Calculated properties

At the r2SCAN+rVV10 level, a t-Hf0.5Zr0.5O2 (110) slab in vacuum (P42/nmc, 5 cation layers) (Miller indices referred to a 3.6 × 3.6 × 5.2 Å cell, alternating Hf and Zr planes, clean surface) (remark: not checked against measurements; the film left that phase as it relaxed, and what it became depends on the search) shows a cation layer 1 effective coordination number (layers numbered from the higher-vacuum-level side) of 4.8, a cation layer 2 effective coordination number (layers numbered from the higher-vacuum-level side) of 6.2, a cation layer 3 effective coordination number (layers numbered from the higher-vacuum-level side) of 6.4, a cation layer 4 effective coordination number (layers numbered from the higher-vacuum-level side) of 6.2 and a cation layer 5 effective coordination number (layers numbered from the higher-vacuum-level side) of 4.9.

At the r2SCAN+rVV10 level, a cubic-derived (Fm-3m) ZrO2 (110) film with 8 layers of metal ions and vacuum on both sides (clean surface) (remark: not checked against measurements; the film left that phase as it relaxed, and what it became depends on the search) shows a layer-resolved ECoN averaged over both slab faces, cation layer 1 from the surface of 5.7, a layer-resolved ECoN averaged over both slab faces, cation layer 2 from the surface of 6.7, a layer-resolved ECoN averaged over both slab faces, cation layer 3 from the surface of 6.3 and a layer-resolved ECoN averaged over both slab faces, cation layer 4 from the surface of 6.9.

At the r2SCAN+rVV10 level, an isolated slab with 6 metal-atom layers built from bulk ferroelectric Pca21 HfO2 in the (100) orientation (P ∥ c, 1 × (O → 2 F) per face, 25 Å² cell) (remark: not checked against measurements) shows a layer-resolved ECoN averaged over both slab faces, cation layer 1 from the surface of 6.1, a layer-resolved ECoN averaged over both slab faces, cation layer 2 from the surface of 6.6 and a layer-resolved ECoN averaged over both slab faces, cation layer 3 from the surface of 6.8.